First-principles data

monoclinic Y2MnNpO8 (space group No. 12); r²SCAN; heat of formation -3.01 eV/atom